Task: estimate the hybrid DFT (HSE06) result for the (001) surface of Ag2CuIn4 (C2/m) (5.4 Å film).
Answer: density of states within about 0.2 eV of the Fermi level 0.475 states/eV per atom

Q: What does PET-OMat-S (machine-learned potential) give for HoTiGe (P4/nmm)?
A: The formation energy is -0.71 eV/atom.

Task: estimate the DFT (PBEsol) result for Ni2PtAgCu4 (Pmm2).
Answer: bulk modulus 187 GPa

Task: estimate the PBEsol+DMFT result for RuO2 (P42/mnm).
Answer: largest lasting moment of a d shell in the paramagnet 0.686 μB and largest instantaneous moment of a d shell 1.671 μB

Task: estimate the evGW0@r²SCAN result for Ti substituting for In in InAl4P2As3 (I-4m2) (1 in 5).
Answer: calculated gap between filled and empty levels 0.553 eV

Task: estimate the hybrid DFT (HSE06) result for a (0 0 1) slab of IrSbAs (P2_1/c) (8.8 Å thick).
Answer: work function 4.78 eV

Q: What does DFT (PBEsol) give for Al_Co in IrCoGa2 (P4/mmm) (1-in-8 replacement)?
A: The density of states within about 0.4 eV of the Fermi level is 0.440 states/eV per atom, the spin polarisation near the Fermi level is 6.53 % and the largest spin moment on one atom is 0.509 μB.

Task: estimate the DFT (PBEsol) result for Pt_V in paramontroseite vanadium dioxide (Pnma) (1-in-8 replacement).
Answer: substitution energy 5.81 eV

Task: estimate the SevenNet-l3i5 (machine-learned potential) result for Ge_Al in AgAl4 (C2/m) (1-in-24 replacement).
Answer: substitution energy 0.19 eV

Q: What does hybrid DFT (HSE06) give for Ag_Sn⁰ (site 1 of 2) in Ag2Sn3Se8 (C2/m) (26-atom cell, chemical potentials of the pure elements) (remark: doubtful: it includes the strain energy of another functional's geometry)?
A: The formation energy is 0.70 eV.

Q: What does r²SCAN+rVV10 give for Vac_I⁰ (site 1 of 6) in InAlI4 (P2_1/m) (24-atom cell, chemical potentials of the pure elements)?
A: The formation energy is 2.90 eV.

Q: What does hybrid DFT (HSE06) give for N substituting for P in Sc6P2Te3S (P-1) (1 in 6)?
A: The substitution energy is 0.73 eV.